First-principles data

compound & space group & system & theory & bulk elastic modulus [GPa] \\
\hline
Ba4Al & I4/m & - & DFT-r2SCAN & 11 \\
WMg$_{6}$ & Fm-3m & - & DFT-PBEsol & 56 \\
Hf$_{6}$ScGaN & P3m1 & - & DFT-r2SCAN & 116 \\
B$_{6}$Sb & R-3m & - & DFT-PBEsol & 167 \\
Mg3Cd3S4Se2 & P3m1 & - & PET-OMAD-S (machine-learned potential) & 54 \\
ZrRuCoMg & F-43m & - & MACE-MPA-0 (machine-learned potential) & 132 \\
Po2As2Se & R-3m & - & PET-MAD-S 1.6+D3(BJ) (machine-learned potential) & 41 \\
Ti$_{2}$Al$_{3}$Co$_{3}$ & R-3m & on the lattice of Ti2Al3Pt3 & DFT-PBEsol & 67 \\
Y$_{6}$In$_{3}$O$_{2}$ & I4/mmm & - & DFT-PBEsol & 72 \\
LaPt5As & P4/mmm & - & DFT-r2SCAN & 170 \\
TiNi$_{4}$Al$_{5}$ & P4/mmm & - & SevenNet-0 (machine-learned potential) & 166 \\
HfZrTi$_{2}$Si$_{8}$ & Pm & - & SevenNet-l3i5 (machine-learned potential) & 132 \\